Simulation summary

r²SCAN predicts that LaNiGa3 in #107 has an electronic density of states near the Fermi level (within about 0.2 eV) of 0.466 states/eV per atom.